Computed values

HISS predicts that a (110)-oriented surface of Cd2Mn3O8 (C2/m) (film 15.1 angstroms in thickness) (remark: not the ground state) has a net magnetic moment of 0.69 μB/atom. PBEsol gives Ba4LaRu3O12 (C2/m) a density of states within about 0.4 eV of the Fermi level of 0.435 states/eV per atom, a spin polarisation near the Fermi level of -19.63 % and a largest spin moment on one atom of 0.990 μB. SCAN+rVV10 gives RbHgF2Br (P21/m) a mean electron effective mass of 0.63 m_e. r²SCAN+rVV10+SOC predicts that the (100) surface of IrBiS (Pca21) (12.3 Å film) has an ionization energy of 4.65 eV.